Calculated properties

Task: estimate the PET-MAD-S 1.6 (machine-learned potential) result for Mo2Si2TiZr (space group Pmn21).
Answer: shear modulus (VRH average) 103.7 GPa, E_VRH 255.6 GPa, isotropic Poisson ratio (VRH) 0.232, polycrystalline longitudinal sound velocity 6.677 km s⁻¹, speed of sound (shear waves, polycrystal) 3.944 km s⁻¹ and Debye temperature from elastic wave velocities 515.5 K